Simulation summary

Crystal; Space group; System; Theory; net magnetic moment μ [μB per atom]
Cu2CoSiS4; I-42m; (001) in-plane biaxial strain of +1.6%; PBEsol; 0.00